First-principles data

Formula  Space group  Functional  Shear modulus G [GPa]  Tensile modulus [GPa]
trigonal In₂Nb₂Ti₅B₁₀  P3m1, trigonal  DFT (PBE)  158  373
tetragonal ZnLa₂BaO₅  I4/mcm, tetragonal  DFT (r2SCAN)  59  152